amorphous InGaZnO4 of low density (4.75 g/cm³), In atom (neighbours O at 2.07, 2.15, 2.22, 2.22, 2.24 and 2.25 Å; nearest metal Zn at 2.99 Å; 6.53 Å from the defect) at interstitial H (charge 0; as a hydroxyl; nearest metals Ga at 2.4 Å, Zn at 2.6 Å, In at 2.7 Å, Ga at 3.2 Å and Zn at 3.2 Å) | DFT-r2SCAN (remark: a learned potential made the glass; it may ionize in a larger cell) | integrated s spin density within the atom's PAW sphere 0.004 electrons | on-site p spin magnetisation within the PAW radius 0.000 electrons | d spin density integrated over the atom's PAW sphere 0.000 electrons
a-GaZnO (Ga:Zn = 1:1), Ga atom (neighbours O at 1.86, 1.88 and 1.92 Å; nearest metal Zn at 2.77 Å; 1.89 Å from the defect) with the most spin in its sphere at an O vacancy holding one H (charge 0; as H on metal; the missing O was bonded to 1 Ga and 2 Zn; nearest metals Zn at 1.6 Å, Ga at 1.9 Å, Zn at 1.9 Å, Ga at 3.3 Å and Ga at 3.4 Å) | HSE06 on r²SCAN geometries (remark: a learned potential made the glass; this form is never the stable one in HSE06) | integrated s spin density within the atom's PAW sphere 0.165 electrons | on-site p spin magnetisation within the PAW radius 0.116 electrons | d spin density integrated over the atom's PAW sphere 0.007 electrons
a-GaZnO (Ga:Zn = 2:1), Zn atom (neighbours O at 1.97, 1.97, 2.10 and 2.10 Å; nearest metal Ga at 2.84 Å; 3.76 Å from the defect) at an O vacancy holding one H (charge 0; as H on metal; the missing O was bonded to 2 Ga and 1 Zn; nearest metals Zn at 1.7 Å, Ga at 1.8 Å, Ga at 2.2 Å, Zn at 3.8 Å and Zn at 3.8 Å) | HSE06 on r²SCAN geometries (remark: a learned potential made the glass; the structure isn't a minimum in HSE06; it may ionize in a larger cell; this form is never the stable one in HSE06) | integrated s spin density within the atom's PAW sphere 0.007 electrons | on-site p spin magnetisation within the PAW radius 0.002 electrons | d spin density integrated over the atom's PAW sphere 0.003 electrons